Computed values

When N vacancy in Sr3BiN in Pm-3m (in the growth that favours it most) is calculated with r2SCAN+rVV10 with HSE06 band edges (remark: further charges may be stable), the E_form (E_F at midgap) is -0.74 eV.

We ran r²SCAN on Hf on Y's site next to a vacancy of Y in cubic Y2O3 in Ia-3 (remark: the host may rearrange around Hf_Y–v_Y(+1)) and found that its binding energy for (Hf_Y–V_Y) (q = +1) formed from Hf_Y (q = +1) + V_Y (q = 0) (isolated defects minus complex) is 0.34 eV.

When the (100) Y₂OS₂ surface in P2₁/c, monoclinic (terminated by S over Y) is calculated with r²SCAN, the surface energy σ is 0.93 J/m^2.

When Ge on La's site next to Y on La's site in hexagonal La2O3 in P-3m1 is calculated with HSE, the net magnetic moment of the defect with charge +1 is 0 Bohr magnetons.